{"formula": "Sc2ZrN3(10-10)", "sg": "P-3m1, #164", "case": "5.5 Å thick layer", "xc": "DFT-HSE06", "DOS within ~0.2 eV of E_F [states/eV per atom]": 0.199}
{"formula": "TiPSe", "sg": "Immm", "xc": "DFT-HSE06", "DOS within ~0.2 eV of E_F [states/eV per atom]": 0.134}
{"formula": "GdP", "sg": "Fm-3m, #225", "xc": "PBEsol+SOC", "DOS within ~0.2 eV of E_F [states/eV per atom]": 0.116, "maximum local spin moment [Bohr magnetons]": 6.756, "largest orbital moment magnitude on any atom [Bohr magnetons]": 0.022}
{"formula": "Rb2NbCl6(111)", "sg": "Fm-3m, #225", "case": "17.2 Å thick layer", "xc": "DFT-PBEsol", "DOS within ~0.2 eV of E_F [states/eV per atom]": 1.123}
{"formula": "HfMn2P2(100)", "sg": "I4/mmm, #139", "case": "3.8 Å thick layer", "xc": "r²SCAN+rVV10", "DOS within ~0.2 eV of E_F [states/eV per atom]": 0.604, "spin polarisation in the vicinity of the Fermi level [%]": -14.16, "maximum local spin moment [Bohr magnetons]": 3.637}
{"formula": "TiNiSi(10-10)", "sg": "P-62m, #189", "case": "5.2 Å thick layer", "xc": "HISS", "DOS within ~0.2 eV of E_F [states/eV per atom]": 0.424}
{"formula": "TiMo2Ga2(100)", "sg": "P4/mbm, #127", "case": "10.0 Å thick layer", "xc": "DFT-PBEsol", "DOS within ~0.2 eV of E_F [states/eV per atom]": 0.744}
{"formula": "ordered Hf0.5Zr0.5As0.5P0.5", "sg": "R3m, #160", "xc": "DFT (LDA)", "DOS within ~0.2 eV of E_F [states/eV per atom]": 0.165, "mean Fermi speed [10⁵ m/s]": 3.499}
{"formula": "Ge2C(110)", "sg": "I41/amd, #141", "case": "7.4 Å thick layer", "xc": "DFT-r2SCAN", "DOS within ~0.2 eV of E_F [states/eV per atom]": 0.404}
{"formula": "Zr2TiN(010)", "sg": "Immm, #71", "case": "4.1 Å thick layer", "xc": "DFT-PBEsol", "DOS within ~0.2 eV of E_F [states/eV per atom]": 0.723}
{"formula": "Mg2HfPt3(10-10)", "sg": "P-3m1, #164", "case": "11.8 Å thick layer", "xc": "mBEEF", "DOS within ~0.2 eV of E_F [states/eV per atom]": 0.485}
{"formula": "Ti5Fe4Ga(101)", "sg": "P4/mmm, #123", "case": "5.7 Å thick layer", "xc": "DFT-HSE06", "DOS within ~0.2 eV of E_F [states/eV per atom]": 0.398}
{"formula": "SrNiGe3", "sg": "I4mm", "case": "(100) surface, 4.3 Å film", "xc": "DFT-r2SCAN", "DOS within ~0.2 eV of E_F [states/eV per atom]": 0.635}
{"formula": "MgTiCuIn", "case": "(110)-oriented film, approx. thickness 11 Å, Al instead of the outermost In", "xc": "DFT-PBEsol", "DOS within ~0.2 eV of E_F [states/eV per atom]": 0.800, "spin polarisation in the vicinity of the Fermi level [%]": 9.61, "maximum local spin moment [Bohr magnetons]": 0.513}
{"formula": "Ni2Al2Se5", "sg": "P-3m1, #164", "case": "2D sheet, thickness 1 layer", "xc": "SCAN+rVV10", "remark": "not the ground state; doubtful", "DOS within ~0.2 eV of E_F [states/eV per atom]": 0.383}
{"formula": "CoPdSi4", "sg": "R-3m, #166", "xc": "GAM", "DOS within ~0.2 eV of E_F [states/eV per atom]": 0.177}
{"formula": "RhCo", "sg": "P2/m, #10", "xc": "DFT-PBEsol", "DOS within ~0.2 eV of E_F [states/eV per atom]": 1.513, "spin polarisation in the vicinity of the Fermi level [%]": -9.86, "maximum local spin moment [Bohr magnetons]": 1.631}
{"formula": "FeCoGa(100)", "sg": "I4mm, #107", "case": "5.7 Å thick layer", "xc": "HSE12s", "DOS within ~0.2 eV of E_F [states/eV per atom]": 0.188, "maximum local spin moment [Bohr magnetons]": 3.273}
{"formula": "Nb2Si(101)", "sg": "I4/mcm, #140", "case": "9.8 Å thick layer", "xc": "DFT-HSE06", "DOS within ~0.2 eV of E_F [states/eV per atom]": 0.586}
{"formula": "Au3Sn2Ge2(001)", "sg": "C2/m, #12", "case": "12.5 Å thick layer", "xc": "DFT-PBEsol", "remark": "doubtful", "DOS within ~0.2 eV of E_F [states/eV per atom]": 0.488}
{"formula": "YPtZnAl2", "sg": "I4mm", "xc": "DFT-PBEsol", "DOS within ~0.2 eV of E_F [states/eV per atom]": 0.500, "G_Hill [GPa]": 38.03, "VRH Young's modulus [GPa]": 102.0, "single-crystal elastic constant C11 [GPa]": 142.2, "single-crystal elastic constant C12 [GPa]": 75.20, "single-crystal elastic constant C13 [GPa]": 92.83}
{"formula": "LaYAgCu", "sg": "P4mm, #99", "xc": "r²SCAN+SOC", "DOS within ~0.2 eV of E_F [states/eV per atom]": 0.782}
{"formula": "Fe2Co(001)", "sg": "Fmmm, #69", "case": "17.8 Å thick layer", "xc": "DFT-PBEsol", "remark": "doubtful", "DOS within ~0.2 eV of E_F [states/eV per atom]": 0.839}
{"formula": "YNiCu", "sg": "Pmma", "xc": "optPBE-vdW", "DOS within ~0.2 eV of E_F [states/eV per atom]": 0.634}
{"formula": "CoNiSi4", "sg": "Pmmn", "case": "(100) surface, 7.5 Å film", "xc": "DFT (LDA)", "DOS within ~0.2 eV of E_F [states/eV per atom]": 0.449}
{"formula": "Ba5Sr4", "sg": "I4/mmm", "case": "(100) surface, 7.2 Å film", "xc": "DFT-PBEsol", "DOS within ~0.2 eV of E_F [states/eV per atom]": 1.617}
{"formula": "Ti4IrRh(101)", "sg": "P4/mmm, #123", "case": "5.8 Å thick layer", "xc": "DFT-r2SCAN", "DOS within ~0.2 eV of E_F [states/eV per atom]": 0.971}
{"formula": "KRuO3", "sg": "R-3m, #166", "xc": "mBEEF", "DOS within ~0.2 eV of E_F [states/eV per atom]": 0.500}
{"formula": "Mg4PdAl(100)", "sg": "I422, #97", "case": "10.1 Å thick layer", "xc": "DFT (LDA)", "remark": "doubtful", "DOS within ~0.2 eV of E_F [states/eV per atom]": 0.455}
{"formula": "VRh3Ga2(110)", "sg": "P4/mmm, #123", "case": "4.0 Å thick layer", "xc": "DFT-HSE06", "DOS within ~0.2 eV of E_F [states/eV per atom]": 0.711}
{"formula": "beta-WB(100)", "sg": "Cmcm, #63", "case": "9.5 Å thick layer", "xc": "TM", "DOS within ~0.2 eV of E_F [states/eV per atom]": 0.436}
{"formula": "Pd3Te2", "sg": "Cmcm", "xc": "DFT-r2SCAN", "DOS within ~0.2 eV of E_F [states/eV per atom]": 0.579}